* BiCaLa in I4/mmm: r²SCAN+rVV10 bismuth 6p occupation number per atom 4.3, centroid of the occupied Bi 6p PDOS (EF = 0) -2.39 eV
* AlCu₂MnSe₄ in I4̄: DFT (r2SCAN) copper 3d occupation number per atom 9.7, centroid of the occupied Cu 3d PDOS (EF = 0) -2.00 eV, manganese 3d occupation number per atom 5.3, centroid of the occupied Mn 3d PDOS (EF = 0) -3.09 eV, aluminum 3p occupation number per atom 1.7, selenium 4p occupation number per atom 4.8
* C₁₆H₂₆B₂N₂O₈ in P1: r²SCAN+rVV10 oxygen 2p occupation number per atom 4.8, barycentre of the filled part of the O 2p band referenced to the valence band edge Ev -2.98 eV, nitrogen 2p occupation number per atom 3.6, barycentre of the filled part of the N 2p band referenced to the valence band edge Ev -6.85 eV
* potassium tetrabromozincate (K₂ZnBr₄) in P2₁/m: r²SCAN+rVV10 potassium 3p occupation number per atom 6.0, barycentre of the filled part of the K 3p band referenced to the valence band edge Ev -12.04 eV, zinc 3d occupation number per atom 10, barycentre of the filled part of the Zn 3d band referenced to the valence band edge Ev -5.38 eV, bromine 4p occupation number per atom 5.7, barycentre of the filled part of the Br 4p band referenced to the valence band edge Ev -1.22 eV
* GaHf₂Ru₃ in P4/mmm: DFT (r2SCAN) gallium 4p occupation number per atom 2.1, centroid of the occupied Ga 4p PDOS (EF = 0) -3.55 eV
* Ti5Au in Cmmm: DFT (r2SCAN) titanium 3d occupation number per atom 2.9, centroid of the occupied Ti 3d PDOS (EF = 0) -1.18 eV, gold 5d occupation number per atom 9.5, centroid of the occupied Au 5d PDOS (EF = 0) -5.21 eV
* Co₂Hf₅Ir in I4/mcm: DFT (r2SCAN) hafnium 5d occupation number per atom 3.0, centroid of the occupied Hf 5d PDOS (EF = 0) -2.35 eV, cobalt 3d occupation number per atom 7.9, centroid of the occupied Co 3d PDOS (EF = 0) -2.01 eV, iridium 5d occupation number per atom 7.9, centroid of the occupied Ir 5d PDOS (EF = 0) -3.54 eV
* Am₂Hf₂O₇ in Fd3̄m: DFT (r2SCAN) americium 6d occupation number per atom 1.1, barycentre of the filled part of the Am 6d band referenced to the valence band edge Ev -4.78 eV, americium 5f occupation number per atom 6.3, barycentre of the filled part of the Am 5f band referenced to the valence band edge Ev -0.92 eV, hafnium 5d occupation number per atom 1.7, barycentre of the filled part of the Hf 5d band referenced to the valence band edge Ev -5.09 eV
* Fe₂Ir₂Ni₃ in C2/m: DFT (r2SCAN) iron 3d occupation number per atom 6.6, centroid of the occupied Fe 3d PDOS (EF = 0) -3.30 eV, nickel 3d occupation number per atom 8.8, centroid of the occupied Ni 3d PDOS (EF = 0) -2.24 eV, iridium 5d occupation number per atom 8.0, centroid of the occupied Ir 5d PDOS (EF = 0) -3.53 eV
* CrO₄W in Cmmm: r²SCAN+U chromium 3d occupation number per atom 4.0, barycentre of the filled part of the Cr 3d band referenced to the valence band edge Ev -3.02 eV, tungsten 5d occupation number per atom 3.2, barycentre of the filled part of the W 5d band referenced to the valence band edge Ev -4.89 eV, oxygen 2p occupation number per atom 4.9, barycentre of the filled part of the O 2p band referenced to the valence band edge Ev -4.44 eV
* C₆H₅N₅ in P1̄: r²SCAN+rVV10 carbon 2p occupation number per atom 2.6, barycentre of the filled part of the C 2p band referenced to the valence band edge Ev -4.93 eV, hydrogen 1s occupation number per atom 0.7, barycentre of the filled part of the H 1s band referenced to the valence band edge Ev -5.87 eV, nitrogen 2p occupation number per atom 3.5, barycentre of the filled part of the N 2p band referenced to the valence band edge Ev -3.66 eV
* AgPdSe₄ in P2/c: DFT (r2SCAN) silver 4d occupation number per atom 9.7, centroid of the occupied Ag 4d PDOS (EF = 0) -3.95 eV, palladium 4d occupation number per atom 9.0, centroid of the occupied Pd 4d PDOS (EF = 0) -2.77 eV, selenium 4p occupation number per atom 4.3, centroid of the occupied Se 4p PDOS (EF = 0) -3.21 eV
* Al₅CePt₃ in Pnma: DFT (r2SCAN) aluminum 3p occupation number per atom 2.1, centroid of the occupied Al 3p PDOS (EF = 0) -3.91 eV
* Nb₄SnTa in C2/m: DFT (r2SCAN) tantalum 5d occupation number per atom 3.9, centroid of the occupied Ta 5d PDOS (EF = 0) -1.81 eV, niobium 4d occupation number per atom 4.3, centroid of the occupied Nb 4d PDOS (EF = 0) -1.83 eV, tin 5s occupation number per atom 1.2, centroid of the occupied Sn 5s PDOS (EF = 0) -8.36 eV
* NbPdPtTa in P4mm: DFT (r2SCAN) platinum 5d occupation number per atom 8.9, centroid of the occupied Pt 5d PDOS (EF = 0) -4.09 eV
* AgS₃ScSn in Pnma: DFT (r2SCAN) silver 4d occupation number per atom 9.8, barycentre of the filled part of the Ag 4d band referenced to the valence band edge Ev -4.08 eV, scandium 3d occupation number per atom 1.6, tin 5s occupation number per atom 1.8, barycentre of the filled part of the Sn 5s band referenced to the valence band edge Ev -5.41 eV, tin 5p occupation number per atom 1.7
* Gd2Ge2O7 in Fd-3m: DFT (r2SCAN) gadolinium 5d occupation number per atom 1.1, barycentre of the filled part of the Gd 5d band referenced to the valence band edge Ev -2.86 eV, gadolinium 4f occupation number per atom 7.1, barycentre of the filled part of the Gd 4f band referenced to the valence band edge Ev -2.20 eV, germanium 4s occupation number per atom 0.6, barycentre of the filled part of the Ge 4s band referenced to the valence band edge Ev -7.38 eV
* AgBaGa₂Mg in Imm2: DFT (r2SCAN) gallium 4p occupation number per atom 2.8, centroid of the occupied Ga 4p PDOS (EF = 0) -2.18 eV
* In₂Te₆Zn₃ in R3: r²SCAN+rVV10 zinc 3d occupation number per atom 10, barycentre of the filled part of the Zn 3d band referenced to the valence band edge Ev -6.85 eV, indium 5s occupation number per atom 1.1, barycentre of the filled part of the In 5s band referenced to the valence band edge Ev -6.16 eV, indium 5p occupation number per atom 1.8, tellurium 5s occupation number per atom 1.8
* FeF6 in C2/c: r²SCAN+U+rVV10 iron 3d occupation number per atom 5.5, barycentre of the filled part of the Fe 3d band referenced to the valence band edge Ev -5.67 eV, fluorine 2p occupation number per atom 5.3, barycentre of the filled part of the F 2p band referenced to the valence band edge Ev -2.62 eV
* Pt₃RuSi₄Y₂ in P4̄m2: DFT (r2SCAN) silicon 3p occupation number per atom 2.9, centroid of the occupied Si 3p PDOS (EF = 0) -4.33 eV
* AuPt₂Rh in P4/mmm: DFT (r2SCAN) rhodium 4d occupation number per atom 8.1, centroid of the occupied Rh 4d PDOS (EF = 0) -2.90 eV, platinum 5d occupation number per atom 9.0, centroid of the occupied Pt 5d PDOS (EF = 0) -3.20 eV, gold 5d occupation number per atom 9.7, centroid of the occupied Au 5d PDOS (EF = 0) -4.31 eV
* NiPt₂Zn in Cmmm: DFT (r2SCAN) nickel 3d occupation number per atom 8.7, centroid of the occupied Ni 3d PDOS (EF = 0) -1.82 eV, platinum 5d occupation number per atom 9.2, centroid of the occupied Pt 5d PDOS (EF = 0) -3.44 eV, zinc 3d occupation number per atom 10, centroid of the occupied Zn 3d PDOS (EF = 0) -7.30 eV
* Cl₈HfSr₂ in C2/m: r²SCAN+rVV10 hafnium 5d occupation number per atom 2.4, chlorine 3p occupation number per atom 5.6, barycentre of the filled part of the Cl 3p band referenced to the valence band edge Ev -1.42 eV